## tetragonal Mg2NbRh3 [P4/mmm]
r²SCAN results
E_form: -0.56 eV atom⁻¹

## monoclinic F7Na3W [Cm]
r²SCAN+U results
E_form: -2.94 eV atom⁻¹

## cubic Ge6Mn7Zr4 [Im-3m]
r²SCAN results
E_form: -0.46 eV atom⁻¹

## EuAmZrVO6 [Cm]
r²SCAN+U results
E_form: -3.30 eV atom⁻¹